[r2SCAN] La2Au7Al3 (space group P2/m, monoclinic): E_form = -0.68 eV atom⁻¹
[r2SCAN] Pt2AgAu (space group R-3m, rhombohedral): EFG tensor eigenvalue Vzz for Ag = -5.38 ×10²¹ V/m², quadrupole asymmetry parameter for silver = 0.00
[r2SCAN+U] Cs3Ag2PuBr9 (space group P-3m1): calculated insulating-spin bandgap = 2.65 eV
[r2SCAN] LaIrGe (space group P213, cubic): unscreened Drude ħω_p = 2.70 eV, ħω of the lowest plasmon = 13.94 eV, percentage of solar radiation absorbed by an opaque slab = 48 %, visible light transmission (VLT) through a 10 nm film = 24 %, average interband contribution to Im(ε) in the 800–2500 nm range = 24
[r2SCAN] SrInGe (space group P63/mmc, hexagonal): shear elastic modulus = 27.4 GPa, elastic modulus = 67.6 GPa, Poisson's ratio σ = 0.23, ρ_calc = 5.40 g cm⁻³, inverse volume compressibility = 39.1 GPa, elastic anisotropy (universal index) = 0.91
[r2SCAN shifted to the HSE06 gap] BaTe2O6 (space group Cmcm, orthorhombic): refractive index n along [100] at λ = 589 nm = 2.10, refractive index at 589 nm for light polarized along b = 1.99, refractive index at 589 nm for light polarized along c = 2.07
[r2SCAN] Ti2PdIn (space group P4/mmm, tetragonal): closest Ti–Pd contact distance = 2.77 Å, nearest-neighbour spacing d(In–In) = 2.91 Å
[r2SCAN+U] SrCaMn2O6 (space group Pmc21): calculated smallest direct gap = 1.25 eV